Task: estimate the HSE06 ΔSCF on r2SCAN+rVV10 geometries result for a C atom (in a molecule with no bond to the surface; bonded to 3 H and C; one of 3 alike) of intact adsorbed NEt3 on hydroxylated α-cristobalite SiO$_{2}$(101) (single silanols, 4.9 OH/nm²) (θ = 0.61 nm⁻²) (remark: its lab check passed, but had no case like this).
Answer: C 1s BE (vs. E$_{vac}$ of the adsorbate-free surface, one-point calibration to experiment) 290.40 eV